Simulation summary

DD-r²SCANH gives SrBi2O6 in P-31m a calculated largest eigenvalue gap in the neighborhood of the Fermi level of 3.732 eV and a calculated energy gap between occupied and unoccupied states of 3.732 eV. In experiments on it, the optical gap is 2.0 eV (diffuse reflectance).
PBEsol gives Au substituting for Mg (site 2 of 2) in MgS in Pmmn (1 in 24) a calculated largest eigenvalue gap in the neighborhood of the Fermi level of 2.206 eV and a calculated energy gap between occupied and unoccupied states of 0.288 eV.
r2SCAN gives a neutral vacancy on the Sc sublattice in Y2Sc2In3N7 in C2/m (simulation box of 42 atoms) (remark: doubtful: the moment doesn't fit the electron count, so bands are partly filled on this k-mesh) a calculated largest eigenvalue gap in the neighborhood of the Fermi level of 1.418 eV and a calculated energy gap between occupied and unoccupied states of 0.000 eV.
vdW-DF-cx gives Zn8SSe7 in R3m a calculated largest eigenvalue gap in the neighborhood of the Fermi level of 1.391 eV and a calculated energy gap between occupied and unoccupied states of 1.391 eV.
HSE06 predicts that an Au substitutional on Cd in KNaCdSnS4 in I-4 (substituted fraction x = 1/4) (remark: doubtful) has a calculated largest eigenvalue gap in the neighborhood of the Fermi level of 1.126 eV.
HSE06 predicts that a Li substitutional on Zn in ZnGa2SSe3 in P1 (substituted fraction x = 1/5) (remark: doubtful: a missing or small moment may come from starting with too little spin, or none) has a calculated largest eigenvalue gap in the neighborhood of the Fermi level of 2.727 eV and a calculated energy gap between occupied and unoccupied states of 0.000 eV.
HISS predicts that Ba2V3O9 in P21 (remark: doubtful) has a calculated largest eigenvalue gap in the neighborhood of the Fermi level of 4.136 eV.
M06 predicts that CdZn2S3 in R3m has a calculated largest eigenvalue gap in the neighborhood of the Fermi level of 3.242 eV and a calculated energy gap between occupied and unoccupied states of 3.242 eV.
HSE06 gives Ga3PAs2 in C222 a calculated largest eigenvalue gap in the neighborhood of the Fermi level of 1.797 eV and a calculated energy gap between occupied and unoccupied states of 1.797 eV.
HISS gives a Mg substitutional on Sr (17-fold site) in β-strontium orthosilicate (substituted fraction x = 1/16) a calculated largest eigenvalue gap in the neighborhood of the Fermi level of 7.032 eV and a calculated energy gap between occupied and unoccupied states of 7.032 eV.
HSE06 gives a Ca substitutional on Rb (next to 3 Cu, 4 K, 4 Rb and 3 Sb) in Rb3K2CuSb2 in R-3m (substituted fraction x = 1/12) a calculated largest eigenvalue gap in the neighborhood of the Fermi level of 0.808 eV, a net μ_spin per cell of 1 μ_B and a maximum local spin moment of 0.037 μ_B.
HSE06 gives neutral interstitial O in wolframite-type iron vanadate (simulation box of 24 atoms) (remark: not the ground state; doubtful: the cell isn't fully relaxed) a calculated largest eigenvalue gap in the neighborhood of the Fermi level of 2.495 eV, a calculated energy gap between occupied and unoccupied states of 2.495 eV, a net μ_spin per cell of 20 μ_B and a maximum local spin moment of 4.082 μ_B. Measurements on undoped FeVO4 (P-1) find an optical gap of 2.1 eV.
LDA gives K6MnTe4 in P63mc a calculated largest eigenvalue gap in the neighborhood of the Fermi level of 1.196 eV and a calculated energy gap between occupied and unoccupied states of 1.196 eV.
revTPSS gives GaAl5N4P2 in Cm a calculated largest eigenvalue gap in the neighborhood of the Fermi level of 0.329 eV and a calculated energy gap between occupied and unoccupied states of 0.329 eV.
HSE06 gives Sn3GeO8 in Pmmm a calculated largest eigenvalue gap in the neighborhood of the Fermi level of 2.589 eV and a calculated energy gap between occupied and unoccupied states of 2.589 eV.
HSE06 predicts that Te substituting for Bi in Cs2Sr2AsBi in P4mm (1 in 4) has a calculated largest eigenvalue gap in the neighborhood of the Fermi level of 1.328 eV and a calculated energy gap between occupied and unoccupied states of 0.000 eV.